Calculated properties

1. α-cristobalite SiO2(101) surface with a single-silanol density of 4.9 nm⁻², reaction O-H* + Ir(MeCp)(chd) → O-Ir(chd)* + MeCpH (first ligand exchange; chd = 1,3-cyclohexadiene), 1.63 nm² simulation cell: r2SCAN+rVV10 TS distance between the H and C atoms that become bonded 1.15 Å, TS distance between the Ir and O atoms that become bonded 3.40 Å, TS bond length of the O–H bond that is cleaved 1.85 Å, TS bond length r(Ir–C), shortest of 5 bonds broken in the reaction 2.19 Å, TS bond length r(Ir–C), longest of 5 bonds broken in the reaction 2.40 Å, lower bound on the TS imaginary frequency 81 1/cm